Computed values

At the r²SCAN+rVV10 level, the initially bare bixbyite In2O3(111) surface at an adsorbed HCl coverage of 3.4 nm⁻² (1.78 nm² slab cell) (remark: from a provisional projection) shows a mean ICOHP of the intact back bonds to In before the modification (surface O bonded to 1 H of the added atoms) of -4.18 eV and a mean ICOHP of the intact back bonds to In after the modification (surface O bonded to 1 H of the added atoms) of -2.76 eV.